First-principles data

At the DFT (r2SCAN) level, LaPtSbO6 in P-31c shows an electron band mass of 2.57 m₀.
At the hybrid DFT (HSE06) level, Cs<sub>2</sub>LiBiCl<sub>6</sub> in #225 shows a calculated smallest direct gap of 4.923 eV, a Hill-averaged shear modulus G<sub>H</sub> of 9.37 GPa, a Young's modulus E in the Hill approximation of 24.28 GPa, an elastic constant C<sub>11</sub> of 28.92 GPa, an elastic constant C<sub>12</sub> of 15.26 GPa and an elastic constant C<sub>44</sub> of 11.58 GPa.
According to hybrid DFT (HSE06), NbMo<sub>2</sub>CrN<sub>2</sub> in #99 (+1% biaxial strain in the (001) plane) (remark: doubtful) has a largest atomic spin magnetic moment of 2.669 μB.
At the rVV10 level, C28H12F4N4O2S2 in P-1 (at 3 GPa) (remark: doubtful: the cell isn't fully relaxed) shows a hole conductivity effective mass (directional harmonic mean) of 0.867 m₀.
According to r²SCAN+rVV10, C4Br2F6Te in C2/c (at 3 GPa) has a calculated band-gap energy of 2.4 eV.
According to DFT (PBEsol), Fe<sub>3</sub>Pt<sub>12</sub>Cu in #123 (remark: not the ground state) has a transverse wave speed c<sub>T</sub> in a polycrystalline solid of 2.261 km/s and a θ<sub>D</sub>^el of 311.3 K.
According to DFT (PBEsol), Na<sub>2</sub>MnSnO<sub>4</sub> in #10 (spins alternating (001) planes) has a largest atomic spin magnetic moment of 4.372 μB and an energy relative to the FM-initialized state of -0.79 meV per Mn atom.
At the PBEsol+DMFT level, Co<sub>3</sub>Pt<sub>2</sub>Ni<sub>3</sub> in #166 shows a calculated band-gap energy of 0.0 eV.
At the DFT (PBEsol) level, Nb<sub>4</sub>Mn<sub>3</sub>Fe in #47 (+1.6% biaxial strain in the (010) plane) shows a longest center-to-vertex distance in the Mn coordination polyhedron of 2.671 angstrom and a perpendicular strain ε<sub>⊥</sub> along the (010) normal of -1.702 %.
According to r²SCAN+D3(BJ), C<sub>12</sub>H<sub>12</sub>N<sub>2</sub>Te<sub>2</sub> in #2 has a hole conductivity effective mass (directional harmonic mean) of 1.294 m₀.
According to DFT (LDA), Fe<sub>5</sub>Ga<sub>3</sub> in #65 has a net magnetization of 0.9 Bohr magnetons per atom.
According to DFT (PBEsol), CeIr<sub>3</sub>B in #221 has a B<sub>0</sub> of 241 GPa.
According to hybrid DFT (HSE06), Ta<sub>3</sub>W<sub>4</sub> in #139 has a cell volume per atom of 17 Å³/atom.
According to DFT (PBEsol), Cr<sub>3</sub>Re<sub>4</sub> in #139 (on the lattice of Cr3Mn4) has a calculated band-gap energy of 0.0 eV.
According to evGW@r²SCAN, Ge<sub>3</sub>ZrO<sub>8</sub> in #111 has a calculated smallest direct gap of 4.209 eV.
According to PET-MAD-S 1.6 (machine-learned potential), Ga2B2N3P in R3m (remark: doubtful: it includes the strain energy of another functional's geometry) has a formation enthalpy of -0.4 eV atom⁻¹.